At the r²SCAN+rVV10 level, interstitial Cu in NaPrSe2 (R-3m) (remark: 4f moments left out) shows a M_tot(host cell + one Cu atom) − M_tot(host cell) of 0.00 μB. According to DFT (r2SCAN), CaGe4O12Y2 (Cmme) has a calculated density of 4.57 g/cm^3, an energy relative to the most stable decomposition products of 14 meV atom⁻¹ and a cohesive energy Ec of 5.75 eV atom⁻¹. At the DFT (r2SCAN) level, In2La5 (C2/c) shows an atomic volume of 34 A^3/atom. At the the study of doping limits (r²SCAN+rVV10, against HSE06's band edges) level, Mg3SSe2 (P-3m1) shows a p-type doping limit above the VBM of -0.14 eV and an n-type doping limit below the conduction band minimum of -0.14 eV. According to DFT (r2SCAN), BMg (R-3m) has a shear elastic modulus of 65 GPa and a Young's modulus of 158 GPa. At the r²SCAN+rVV10 level, C3O3Rb (C2/m) shows a depth of the hole polaron level of 0.97 eV and a self-trapping energy EST of a hole of 0.393 eV. At the DFT (r2SCAN) level, the (010) facet of Ag15Ga16S8Se24Tl (P1) shows a γ_surf of 0.5 J m⁻². According to DFT (r2SCAN), Ti7Rh (Im-3m) has a largest site-resolved magnetic moment of 1.13 μB, a saturation magnetisation μ_0M_s of 0.00 T, an absolute DOS spin polarization at EF of 0.00 % and an energy of the lowest non-ferromagnetic order relative to the ferromagnetic state of -67 meV per magnetic atom. At the r²SCAN+rVV10 level, AlCuHg2Se4 (I-4) shows a calculated density of 6.75 g/cm^3, an energy relative to the most stable decomposition products of 7 meV atom⁻¹ and a cohesive energy Ec of 3.00 eV atom⁻¹. At the r²SCAN+rVV10 level, CrCd16Sn15As24P8 (P1) shows a compression modulus of 60 GPa. According to hybrid DFT (HSE06), SSiY2 (I41/amd) has a K_HSE06 of 78 GPa, a modulus of rigidity from HSE06 of 55 GPa and a Young's modulus calculated with HSE06 of 134 GPa. At the r²SCAN+rVV10 level, BaMg2P2 (P-3m1) shows a calculated density of 3.31 g/cm^3, an energy relative to the most stable decomposition products of -120 meV atom⁻¹ and a cohesive energy Ec of 3.73 eV atom⁻¹.